Simulation summary

LaIrSi (space group P213), (210) surface by r2SCAN meta-GGA → surface energy 1.44 J/m²
CaNi2Si2(100) surface (space group I4/mmm), treated as non-magnetic by r2SCAN meta-GGA → surface energy 1.37 J/m²